Computed values

Compound & Space group & Case & Functional & Remark & Result & lab value \\
\hline
Ge₂PBr & Pmn2₁ & - & DFT (PBE) & doubtful: it includes the strain energy of another functional's geometry & energy of formation -0.22 eV/atom & - \\
PtHgIn & P4₂/mmc & - & PET-OMAD-S (machine-learned potential) & - & bulk modulus 100 GPa & - \\
MoRu & P6̄m2 & at a (0001) biaxial strain of +1.6% & DFT (PBE) & - & density of states within about 0.4 eV of the Fermi level 0.991 states/eV per atom & - \\
Cu₂GaAlO₄ & P3̄m1 & (101̄0) surface plane, 5.0 Å thick film & DFT (PBEsol) & - & electron affinity 3.99 eV & - \\
Al₂InGaTeSe₃ & Cm & two-dimensional crystal, layer count 4 & HSE06@PBE & - & theoretical band gap 1.60 eV & - \\
RuIr₆ & C2/m & neutral vacancy on the iridium sublattice (V_Ir) (next to 9 Ir and 3 Ru), cell size N_atoms = 28 & DFT (PBEsol) & - & mean outward shift of the defect site's first shell of neighbours -0.026 Å; largest shift of a host atom 0.037 Å & - \\
In₃Al₃P₃Sb₂As & Pmm2 & - & DFT (PBE) & - & bulk modulus 55 GPa & - \\
rhombohedral alite (Ca₃SiO₅) & - & substitutional sodium impurity at the calcium site (Na_Ca) (site 3 of 3), 1 out of 9 & AM05 & - & net spin moment of the cell 1 μB; largest spin moment on one atom 0.489 μB & - \\
TaNb₃O₁₀ & P1 & - & DFT (PBEsol) & - & density 6.129 g/cm³; mean distance to the nearest neighbour 1.869 Å; lattice constant a 4.881 Å; lattice constant b 5.542 Å; lattice constant c 6.845 Å; mean distance from Nb to its 6 nearest neighbours 2.005 Å & - \\
TiVO₄ & Cmmm & - & DFT (PBE) & doubtful: it includes the strain energy of another functional's geometry & energy of formation -2.71 eV/atom & - \\
WC-type TaN & - & (112̄0) surface plane, 7.4 Å thick film & DFT (PBE) & - & density of states within about 0.2 eV of the Fermi level 0.551 states/eV per atom & - \\
HfZrS₂TeSe & Pm & - & DFT-LDA & - & theoretical gap between filled and empty levels 0.000 eV & - \\
VWSi₄ & Cmmm & (010) surface plane, 11.7 Å thick film & DFT-LDA & doubtful: it includes the strain energy of another functional's geometry & surface energy 2.60 J/m2 & - \\
SnSi₃ & Cm & substitutional aluminum impurity at the tin site (Al_Sn) (site 1 of 3), doped with 16.7% aluminum & DFT (PBE) & - & density of states within about 0.4 eV of the Fermi level 0.130 states/eV per atom & - \\
zinc-blende GaAs & - & (110) surface plane, 10.2 Å thick film & HSE06@PBE & - & theoretical band gap 1.37 eV & bulk GaAs (sphalerite, F-43m): band gap 1.43 eV (at Γ) \\
rock-salt ZnO & Fm-3m & (001) surface, 12.8 Å film & LDA (VWN) & doubtful: it includes the strain energy of another functional's geometry & surface energy 1.00 J/m2 & - \\
MoWS₂Te₂ & P6̄m2 & ε_biaxial = -0.75%, strain plane (0001) in the ordered-cell basis & HSE06 hybrid DFT & - & theoretical gap between filled and empty levels 0.142 eV & - \\
Mg₃Ru₂ & P4₁32 & - & DFT (PBE) & doubtful: it includes the strain energy of another functional's geometry & energy of formation -0.12 eV/atom & - \\
ZrNbN₂ & P3m1 & - & DFT (PBEsol) & - & lattice constant a 3.042 Å; lattice constant c 5.515 Å & - \\
TaNbAsP & Imm2 & - & PET-OMat-S (machine-learned potential) & - & energy of formation -0.76 eV/atom & - \\
AlIn₅As₆ & Cm & (010) surface plane, 19.1 Å thick film & PET-OMAD-S (machine-learned potential) & - & surface energy 0.52 J/m2 & - \\
B2 NiAl & Pm3̄m & (110) surface plane, 10.2 Å thick film & DFT (PBEsol) & - & density of states within about 0.2 eV of the Fermi level 0.505 states/eV per atom & - \\
Cu₃Al₄ & C2/m & (100) surface plane, 8.8 Å thick film & PBE+D3 & doubtful & density of states within about 0.2 eV of the Fermi level 0.382 states/eV per atom & - \\
CdZnS₂ & P3m1 & (112̄0) surface plane, 5.9 Å thick film & DFT (PBEsol) & - & electron affinity 3.91 eV & - \\